{"compound": "Zr2Fe8SiGe3", "space_group": "Amm2, no. 38", "method": "rVV10", "remark": "doubtful: it includes the strain energy of another functional's geometry", "energy of mixing from ZrFe4Si2 and ZrFe4Ge2 in the P42/mnm structure [meV/atom]": 1.049}